Calculated properties

We ran PBEsol on AlB3N4 in P-43m (+1.5% uniaxial strain along [111]) and found that its lowest q = 0 optical phonon frequency ν_opt (minus sign if imaginary) is 452.0 1/cm, its Tr(κ_L)/3 at 300 K is 125.1 W/m·K, its lattice thermal conductivity κ_⊥ (normal to c) at 300 K is 126.7 W/m·K, its κ_ph ∥ c at 300 K is 121.9 W/m·K and its average lattice thermal conductivity of the isotopically pure crystal at 300 K is 131.6 W/m·K. When CaAg2GeS4 in I222 is calculated with r²SCAN+D3(BJ), the ΔE_f is -0.88 eV/atom. When Mo2SSeTe2 in Pm is calculated with optB88-vdW, the mean density of states in a window of roughly ±0.2 eV centred on E_F is 0.280 states/eV per atom. We ran r2SCAN on NbMo2C2 in R-3m and found that its lowest q = 0 optical phonon frequency ν_opt (minus sign if imaginary) is 103.7 1/cm.